First-principles data

rhombohedral IrKSr2 (R-3m, #166)
functional: r2SCAN+rVV10
spin polarisation of the current, negative for the minority spin: 0.00 %
root-mean-square Fermi velocity: 5.26 10⁵ m/s
lowest plasma frequency of any direction: 2.91 eV
resistivity times mean free path: 30.3 10⁻¹⁶ Ω m²
resistivity times mean free path, along the best axis: 29.8 10⁻¹⁶ Ω m²
resistivity times mean free path, along the worst axis: 30.5 10⁻¹⁶ Ω m²

triclinic Bi3O12Sr5 (P-1, #2)
functional: DFT (r2SCAN)
spin polarisation of the current, negative for the minority spin: 0.00 %
lowest plasma frequency of any direction: 0.32 eV
highest plasma frequency of any direction: 1.79 eV
resistivity times mean free path: 85.6 10⁻¹⁶ Ω m²
resistivity times mean free path, along the best axis: 38.3 10⁻¹⁶ Ω m²
resistivity times mean free path, along the worst axis: 927.7 10⁻¹⁶ Ω m²